Calculated properties

the reaction (CH3)3CNH2* → (CH3)3CNH* + H* on Mo(321) / harmonic transition-state theory on rev-vdW-DF2 (remark: this method missed its lab check on barriers) / log10 of the forward rate constant in s⁻¹ at 200 °C: 7.5 / log10 of the forward rate constant in s⁻¹ at 300 °C: 8.5 / log10 of the forward rate constant in s⁻¹ at 400 °C: 9.3 / log10(k_rev/s⁻¹) at 300 °C, per site at unit coverages: -3.5 / log₁₀ of the surface reaction probability per collision from the gas phase at 300 °C: 0.0
SiHOC(CH3)(CHC(CH3)(O))* → acac* + SiH* on Ir(111), acac: acetylacetonate / harmonic transition-state theory on rev-vdW-DF2 (remark: this method missed its lab check on barriers) / log10 of the forward rate constant in s⁻¹ at 200 °C: 6.2 / log10 of the forward rate constant in s⁻¹ at 300 °C: 7.3 / log10 of the forward rate constant in s⁻¹ at 400 °C: 8.1 / log10(k_rev/s⁻¹) at 300 °C, per site at unit coverages: 9.4
reaction MoH2Cp2* + H* → MoHCp2* + H2* on Si-terminated hexagonal MoSi2(10-11) / harmonic transition-state theory on rev-vdW-DF2 (remark: this method missed its lab check on barriers) / log10 of the site-normalized forward rate constant in s⁻¹ at unit coverages, 200 °C: 3.9 / log10 of the site-normalized forward rate constant in s⁻¹ at unit coverages, 300 °C: 5.4 / log10 of the site-normalized forward rate constant in s⁻¹ at unit coverages, 400 °C: 6.5
formation of C* and OH* from CH* and O* on the W(110) facet / harmonic transition-state theory on rev-vdW-DF2 (remark: this method missed its lab check on barriers) / log10 of the site-normalized forward rate constant in s⁻¹ at unit coverages, 200 °C: -10.0 / log10 of the site-normalized forward rate constant in s⁻¹ at unit coverages, 300 °C: -6.0 / log10 of the site-normalized forward rate constant in s⁻¹ at unit coverages, 400 °C: -3.1 / log10(k_rev/s⁻¹) at 300 °C, per site at unit coverages: 6.5
elementary step *SiI3N(C(CH3)(NCH(CH3)2))(CH(CH3)2) → *SiI3 + *iPr-amd on the Si termination of CoSi2(111), iPr-amd: N,N'-diisopropylacetamidinate / harmonic transition-state theory on RPBE//rev-vdW-DF2 (remark: a lower, chelated state may have been missed; the reactant is unbound in this method, so this means little) / log10 of the forward rate constant in s⁻¹ at 200 °C: -8.6 / log10 of the forward rate constant in s⁻¹ at 300 °C: -4.9 / log10 of the forward rate constant in s⁻¹ at 400 °C: -2.4
the reaction PtF6* + H* → PtF5* + HF* on Si-terminated PtSi(011) (axes b < a < c) / harmonic transition-state theory on optB88-vdW//rev-vdW-DF2 (remark: the same calculation in rev-vdW-DF2 missed its lab check on barriers; the path may rise further; only an estimate, as no saddle converged; further bonds break past the saddle) / log10 of the site-normalized forward rate constant in s⁻¹ at unit coverages, 200 °C: 2.3 / log10 of the site-normalized forward rate constant in s⁻¹ at unit coverages, 300 °C: 4.2 / log10 of the site-normalized forward rate constant in s⁻¹ at unit coverages, 400 °C: 5.5 / log10(k_rev/s⁻¹) at 300 °C, per site at unit coverages: 0.0
the reaction NH* + O* → OH* + N* on Si-terminated Mo5Si3(110) / harmonic transition-state theory on optB88-vdW//rev-vdW-DF2 (remark: the same calculation in rev-vdW-DF2 missed its lab check on barriers) / log10 of the site-normalized forward rate constant in s⁻¹ at unit coverages, 200 °C: -6.6 / log10 of the site-normalized forward rate constant in s⁻¹ at unit coverages, 300 °C: -3.1 / log10 of the site-normalized forward rate constant in s⁻¹ at unit coverages, 400 °C: -0.6 / log10(k_rev/s⁻¹) at 300 °C, per site at unit coverages: 4.8
BN(a) → B(a) + N(a) dissociation step on the Si-terminated NbSi2(10-12) facet / harmonic transition-state theory on r2SCAN+rVV10//rev-vdW-DF2 (remark: the same calculation in rev-vdW-DF2 missed its lab check on barriers; the surface itself rearranges) / log10 of the forward rate constant in s⁻¹ at 200 °C: 2.5 / log10 of the forward rate constant in s⁻¹ at 300 °C: 4.3 / log10 of the forward rate constant in s⁻¹ at 400 °C: 5.7 / log10(k_rev/s⁻¹) at 300 °C, per site at unit coverages: 3.9
*TaF5 + *AlH2 → *TaF4 + *AlH2F on Al-terminated Al3Ta(110) / harmonic transition-state theory on RPBE//rev-vdW-DF2 / log10 of the site-normalized forward rate constant in s⁻¹ at unit coverages, 200 °C: 12.3 / log10 of the site-normalized forward rate constant in s⁻¹ at unit coverages, 300 °C: 12.4 / log10 of the site-normalized forward rate constant in s⁻¹ at unit coverages, 400 °C: 12.5 / log10(k_rev/s⁻¹) at 300 °C, per site at unit coverages: 4.4
*BH2N(C(CH3)(NCH3))(CH3) → *BHN(C(CH3)(NCH3))(CH3) + *H over Co(0001) / harmonic transition-state theory on RPBE//rev-vdW-DF2 / log10 of the forward rate constant in s⁻¹ at 200 °C: 7.4 / log10 of the forward rate constant in s⁻¹ at 300 °C: 8.4 / log10 of the forward rate constant in s⁻¹ at 400 °C: 9.1 / log10(k_rev/s⁻¹) at 300 °C, per site at unit coverages: 12.1 / log₁₀ of the surface reaction probability per collision from the gas phase at 300 °C: -7.0
reaction NHNH* → 2 NH* on Mo/N-terminated β-Mo2N(001) / harmonic transition-state theory on RPBE//rev-vdW-DF2 / log10 of the forward rate constant in s⁻¹ at 200 °C: 2.2 / log10 of the forward rate constant in s⁻¹ at 300 °C: 4.2 / log10 of the forward rate constant in s⁻¹ at 400 °C: 5.7 / log10(k_rev/s⁻¹) at 300 °C, per site at unit coverages: -8.3 / log₁₀ of the surface reaction probability per collision from the gas phase at 300 °C: 0.0
conversion of the ring species cyclo[CCHCHCHCH]* to cyclo[CCCHCHCH]* with release of H* onto Co/Si-terminated CoSi(100) / harmonic transition-state theory on r2SCAN+rVV10//rev-vdW-DF2 (remark: the same calculation in rev-vdW-DF2 missed its lab check on barriers; the slab's lower magnetic state isn't used) / log10 of the forward rate constant in s⁻¹ at 200 °C: 7.5 / log10 of the forward rate constant in s⁻¹ at 300 °C: 8.4 / log10 of the forward rate constant in s⁻¹ at 400 °C: 9.1 / log10(k_rev/s⁻¹) at 300 °C, per site at unit coverages: 11.9
surface reaction CH3N(CH3)CH2C(CH3)O* + O* ⟶ CH3N(CH3)CH2C(CH2)O* + OH* on the Cu(111) slab / harmonic transition-state theory on RPBE//rev-vdW-DF2 (remark: a lower minimum lies just before the saddle) / log10 of the site-normalized forward rate constant in s⁻¹ at unit coverages, 200 °C: 8.9 / log10 of the site-normalized forward rate constant in s⁻¹ at unit coverages, 300 °C: 9.4 / log10 of the site-normalized forward rate constant in s⁻¹ at unit coverages, 400 °C: 9.7
C2H5(a) → C2H4(a) + H(a) on Al3Sc(111)-Al/Sc / harmonic transition-state theory on RPBE//rev-vdW-DF2 / log10 of the forward rate constant in s⁻¹ at 200 °C: 6.6 / log10 of the forward rate constant in s⁻¹ at 300 °C: 7.9 / log10 of the forward rate constant in s⁻¹ at 400 °C: 8.8 / log10(k_rev/s⁻¹) at 300 °C, per site at unit coverages: 8.5
Si3H8* decomposition to SiH3SiH2SiH2* + H* over Ni/Si-terminated NiSi(111) with 2.6 atoms/nm² of predeposited silicon, 1.16 nm² cell / harmonic transition-state theory on RPBE//rev-vdW-DF2 (remark: the reactant is unbound in this method, so this means little) / log10 of the forward rate constant in s⁻¹ at 200 °C: 3.7 / log10 of the forward rate constant in s⁻¹ at 300 °C: 5.1 / log10 of the forward rate constant in s⁻¹ at 400 °C: 6.0
reaction Ti(CH3C(CH3)O)* → Ti* + CH3C(CH3)O* on Al-terminated γ-TiAl(110) / harmonic transition-state theory on RPBE//rev-vdW-DF2 (remark: may include the slab's own magnetism) / log10 of the forward rate constant in s⁻¹ at 200 °C: -4.1 / log10 of the forward rate constant in s⁻¹ at 300 °C: -1.1 / log10 of the forward rate constant in s⁻¹ at 400 °C: 1.0 / log10(k_rev/s⁻¹) at 300 °C, per site at unit coverages: 7.7
splitting of surface-bound Al(CH3) into one aluminum adatom and adsorbed CH3 on the (211) face of rhodium / harmonic transition-state theory on RPBE//rev-vdW-DF2 / log10 of the forward rate constant in s⁻¹ at 200 °C: 6.1 / log10 of the forward rate constant in s⁻¹ at 300 °C: 7.1 / log10 of the forward rate constant in s⁻¹ at 400 °C: 7.8 / log10(k_rev/s⁻¹) at 300 °C, per site at unit coverages: 9.4
dissociation of Ti(CH3CH(CH3)O)(NH)* into Ti(NH)* and CH3CH(CH3)O* on N/Ti-terminated TiN(100) / harmonic transition-state theory on optB88-vdW//rev-vdW-DF2 (remark: the same calculation in rev-vdW-DF2 missed its lab check on barriers) / log10 of the forward rate constant in s⁻¹ at 200 °C: -10.3 / log10 of the forward rate constant in s⁻¹ at 300 °C: -6.3 / log10 of the forward rate constant in s⁻¹ at 400 °C: -3.5 / log10(k_rev/s⁻¹) at 300 °C, per site at unit coverages: 6.8
the reaction MoOI2* → MoOI* + I* on Si-terminated Mo3Si(110) / harmonic transition-state theory on optB88-vdW//rev-vdW-DF2 (remark: the same calculation in rev-vdW-DF2 missed its lab check on barriers) / log10 of the forward rate constant in s⁻¹ at 200 °C: 9.8 / log10 of the forward rate constant in s⁻¹ at 300 °C: 10.3 / log10 of the forward rate constant in s⁻¹ at 400 °C: 10.6 / log10(k_rev/s⁻¹) at 300 °C, per site at unit coverages: 12.1
Al(Me-amd)Cl* → Al(Me-amd)* + Cl* on the Al/Co-terminated CoAl(110) surface, Me-amd: N,N'-dimethylacetamidinate / harmonic transition-state theory on r2SCAN+rVV10//rev-vdW-DF2 (remark: the same calculation in rev-vdW-DF2 missed its lab check on barriers; the slab's lower magnetic state isn't used) / log10 of the forward rate constant in s⁻¹ at 200 °C: 11.1 / log10 of the forward rate constant in s⁻¹ at 300 °C: 11.4 / log10 of the forward rate constant in s⁻¹ at 400 °C: 11.6 / log10(k_rev/s⁻¹) at 300 °C, per site at unit coverages: 9.5
surface reaction IrH(PF3)_ads → IrH_ads + PF3_ads at the Al/Ir-terminated (110) surface of IrAl / harmonic transition-state theory on r2SCAN+rVV10//rev-vdW-DF2 (remark: the same calculation in rev-vdW-DF2 missed its lab check on barriers; only an estimate, as no saddle converged) / log10 of the forward rate constant in s⁻¹ at 200 °C: 1.7 / log10 of the forward rate constant in s⁻¹ at 300 °C: 3.5 / log10 of the forward rate constant in s⁻¹ at 400 °C: 4.8 / log10(k_rev/s⁻¹) at 300 °C, per site at unit coverages: 6.2
reaction Ni(CH2CHCH2)(Cp)* → Ni(Cp)* + CH2CHCH2* on Si-terminated NiSi2(111) / harmonic transition-state theory on RPBE//rev-vdW-DF2 (remark: DFT didn't follow the whole path) / log10 of the forward rate constant in s⁻¹ at 200 °C: 11.2 / log10 of the forward rate constant in s⁻¹ at 300 °C: 11.7 / log10 of the forward rate constant in s⁻¹ at 400 °C: 12.0 / log10(k_rev/s⁻¹) at 300 °C, per site at unit coverages: 3.3 / log₁₀ of the surface reaction probability per collision from the gas phase at 300 °C: -3.1
the reaction HCN* → CN* + H* on Si-terminated tetragonal WSi2(112) / harmonic transition-state theory on RPBE//rev-vdW-DF2 (remark: the surface itself rearranges) / log10 of the forward rate constant in s⁻¹ at 200 °C: 3.5 / log10 of the forward rate constant in s⁻¹ at 300 °C: 5.3 / log10 of the forward rate constant in s⁻¹ at 400 °C: 6.6
the reaction Hf(NH)Cl3* → HfCl3* + NH* on Hf/N-terminated HfN(100) / harmonic transition-state theory on rev-vdW-DF2 (remark: this method missed its lab check on barriers; only an estimate, as no saddle converged) / log10 of the forward rate constant in s⁻¹ at 200 °C: -13.6 / log10 of the forward rate constant in s⁻¹ at 300 °C: -9.0 / log10 of the forward rate constant in s⁻¹ at 400 °C: -5.8